First-principles data

1. alpha-Al2O3 (R-3c), Cl on O's site next to Si on Al's site, in its lowest form at each charge: DFT (r2SCAN) (remark: the pair may not be bound; its two charges lie on unlike sites or axes; not checked against measurements) E(+2/0) - E_VBM 5.30 eV, pressure coefficient of ε(+2/0) − EV 26 meV/GPa, pressure coefficient of the depth of the (+2/0) charge transition level below the conduction band edge 23 meV/GPa
2. 4H-silicon carbide (P63mc), hydrogen–silicon defect pair (H_i–Si_C), on the quasi-cubic site of C, net spin 0 μB at charge +1 and 1 μB at charge 0, in a metastable form at charge 0: HISS (remark: one charge is never the lowest (negative U); this method missed its lab check) E(+1/0) - E_VBM 2.58 eV, E_CBM - E(+1/0) 1.10 eV
3. HfO2 (Pca21), N on O's site, on the O site with 3 Hf neighbours at a mean 2.10 Å, net spin 1 μB at charge +4 and 0 μB at charge +3: DFT (r2SCAN) (remark: it has rearranged away from the named sites; one charge is never the lowest (negative U); this method missed its lab check) E(+4/+3) - E_VBM 0.20 eV, E_CBM - E(+4/+3) 4.74 eV